Simulation summary

Task: estimate the r2SCAN result for CuV5 (P2/m, monoclinic).
Answer: density of states within about 0.4 eV of the Fermi level 1.136 states/eV per atom, shear modulus (Hill average) 54.31 GPa, Young's modulus (Hill average) 148.6 GPa, Poisson's ratio (Hill average) 0.368, longitudinal speed of sound in a polycrystal 6.182 km/s and transverse speed of sound in a polycrystal 2.826 km/s

Q: What does r2SCAN give for S substituting for N (site 1 of 5) in Ta3Nb4C2N5 (P3m1) (20% S)?
A: The density of states within about 0.4 eV of the Fermi level is 0.342 states/eV per atom.

Task: estimate the HSE06 result for Hg2SeTe3Zn2 (R3m, rhombohedral).
Answer: calculated widest gap near the Fermi level 0.322 eV and calculated gap between filled and empty levels 0.322 eV

Q: What does PBEsol give for the (11-20) face of InNTi2 (R3m, rhombohedral) (6.1 Å film)?
A: The density of states within about 0.2 eV of the Fermi level is 0.672 states/eV per atom.

Task: estimate the rVV10 result for Zn substituting for W in 2H-WTe2 (P63/mmc) (1 in 8) (remark: doubtful).
Answer: substitution energy 2.0 eV

Task: estimate the HSE06 result for Li on the Pd site in Ag2PdSn (P-6m2, hexagonal) (1 in 9) (remark: doubtful).
Answer: density of states within about 0.4 eV of the Fermi level 0.340 states/eV per atom

Q: What does HSE06 give for Ru4Ta3NbC6 (P1)?
A: The density of states within about 0.4 eV of the Fermi level is 0.269 states/eV per atom and the energy of mixing from Ru2Ta2C3 and Ru2Nb2C3 in the C2/m structure is -0.466 meV/atom.

Q: What does LDA give for Cs2AgCuBrCl5 (Fmm2) (remark: doubtful: it includes the strain energy of another functional's geometry)?
A: The formation energy is -1.3 eV/atom.

Q: What does r2SCAN+rVV10 give for the (100) surface of AgInSe2 (Pna21) (11.0 Å film)?
A: The surface energy is 0.4 J/m2.

Task: estimate the PBEsol result for the (100) face of InSn2Y2 (P4/mbm, tetragonal) (7.7 Å film) (remark: doubtful).
Answer: density of states within about 0.2 eV of the Fermi level 0.525 states/eV per atom

Task: estimate the PBEsol result for BaMg2As2 (I4/mmm).
Answer: calculated widest gap near the Fermi level 0.393 eV and calculated gap between filled and empty levels 0.393 eV

Q: What does HSE06 give for Ga on the Si site in α-iron disilicide (1 in 16)?
A: The density of states within about 0.4 eV of the Fermi level is 0.073 states/eV per atom.

Q: What does r2SCAN give for the (110) face of Co2Ni (I4/mmm, tetragonal) (8.6 Å film)?
A: The work function is 4.5 eV.

Task: estimate the r2SCAN+rVV10 result for Ag substituting for Cu in Ti2FePt2CuAl2 (P-4m2) (1 in 4) (remark: doubtful: it includes the strain energy of another functional's geometry).
Answer: substitution energy 0.6 eV

Q: What does r2SCAN+rVV10 give for Co4NiCu (P-6)?
A: The density of states within about 0.4 eV of the Fermi level is 0.793 states/eV per atom, the spin polarisation near the Fermi level is -64.81 % and the largest spin moment on one atom is 1.972 μB.

Q: What does PBEsol give for the (100) face of CaGe2PdPt (I-4m2, tetragonal) (4.3 Å film)?
A: The density of states within about 0.2 eV of the Fermi level is 0.652 states/eV per atom.